Computed values

We ran ensemble Monte Carlo (on r2SCAN's valleys corrected by HSE06) on cubic pyrochlore Y2Ge2O7 (bands: hse06, direction: fastest, kelvin: 300, field: 100, length: 50) and found that its peak drift velocity vp of electrons is 2.11 10⁷ cm/s, its electron drift velocity vd at E = 100 kV/cm is 1.05 10⁷ cm/s and its average electron velocity over the first 50 nm at 100 kV/cm is 1.00 10⁷ cm/s.